Calculated properties

At the PBEsol on HSE06 geometries level, substitutional arsenic on the aluminum site (As(Al)) in alpha-Al2O3 (charge -1, spin 1/2, about C3 symmetry, nucleus: Al with 6 O at 1.79 to 1.99 Å, 3.94 Å from the atom with the most spin, mean of 3 alike) (remark: the isotropic part lacks core polarization) shows a ²⁷Al isotropic hyperfine coupling constant of 2.47 MHz and a ²⁷Al anisotropic hyperfine constant b (A∥ = a + 2b) of 0.42 MHz.